Simulation summary

| Formula | System | Theory | Remark | Quadrupole coupling C_Q of ¹⁷O [MHz] |
|---|---|---|---|---|
| amorphous indium gallium zinc oxide with an atomic ratio of In:Ga:Zn = 3:1:1 | O atom (bonded to 3 In; 3.19 Å from the defect) at interstitial H (charge -1; as H on metal; nearest metals In at 1.8 Å, In at 2.2 Å, Ga at 2.9 Å, In at 3.0 Å and Zn at 3.7 Å) | HSE06 on r2SCAN geometries | such values missed their lab check; a learned potential made the glass; usually not the lowest form at this charge; includes a lasting rearrangement of the glass | 5.32 |